DFT results

r²SCAN+rVV10 run on amorphous SiO2 with 4.1 OH per nm², MoF6 adsorbed on a full inhibitor layer of ethanol (bound by EtOH + OH* → C2H5O* + H2O; 3.4 per nm²), 1.45 nm² cell (remark: not checked against measurements; one patch of a glass that a learned potential made; the slab has a lower form) finished: ΔE_ads for the molecularly adsorbed state (negative = stable) = -0.42 eV
ωB97X-D3(BJ) run on activated complex of the gas-phase reaction in which SiHCl3 silylates MoOCl3 to yield MoO(SiCl3)Cl2 and HCl, on the doublet surface finished: incipient H–Cl bond distance = 1.48 Å, Mayer bond order (MBO) of the H–Cl bond being formed = 0.50
r²SCAN+rVV10 run on monolayer NbOCl2 in the NbOI2 structure, at +2% strain along the metal-oxygen chain axis with the other axis held, uniform polarization reversal at fixed lattice, at the transition state (remark: not checked against measurements) finished: shortest Nb–O bond length for 6-coordinate Nb = 1.79 Å, longest Nb–O bond length (6-fold coordinated Nb) = 2.15 Å, shortest Nb–Cl bond length for 6-coordinate Nb = 2.44 Å, longest Nb–Cl bond length (6-fold coordinated Nb) = 2.52 Å
HISS + transition-state theory with a kT/h prefactor run on O-vacancy defect near the interface of an amorphous HfO2 film on amorphous SiO2, 0.8 Å into the amorphous SiO2 from interface 1, total charge +2, reaction: H in the O vacancy + H on a nearby anion → the vacancy + H2 (remark: one path at one site in one model; an end point may not be fully relaxed; may include a change elsewhere in the stack; more than one step, with one saddle converged; the products have a lower arrangement; not checked against measurements) finished: common logarithm of the zero-point-corrected back-reaction rate in s⁻¹ at 125 °C = -1.5, common logarithm of the zero-point-corrected back-reaction rate in s⁻¹ at 400 °C = 4.6
ωB97M-V//ωB97X-D3(BJ) run on gas-phase reaction Hf(N(CH3)2)3Cp + SiH(NH2)3 → HfH(N(CH3)2)2Cp + Si(NH2)3(N(CH3)2), second reactant: a molecular model of a hydride on nitride; surface modeled: silicon nitride (remark: not checked against measurements) finished: relative enthalpy ΔH of the singlet TS in step 2 of 2 at 298 K (separated reactants as zero) = 16.4 kJ mol⁻¹
DD-RSH-CAM run on MgAl2O4 spinel, sodium-on-magnesium substitution (remark: a lower state may be missing; the host's gap may be too wide; this method missed its lab check) finished: (-/0) thermodynamic transition level above the valence band edge = 2.52 eV, (-/0) thermodynamic transition level below the conduction band edge = 6.71 eV
B2GP-PLYP-D3(BJ)//ωB97X-D3(BJ) run on gas-phase negative ion formation via e⁻ + POCl2 → POCl⁻ + Cl (remark: not checked against measurements) finished: thermochemical onset at 0 K = 0.25 eV
ωB97M-V//ωB97X-D3(BJ) run on the gas-phase dissociative electron attachment e⁻ + AlClBr → AlBr + Cl⁻ (remark: not checked against measurements) finished: thermochemical onset at 0 K = -0.71 eV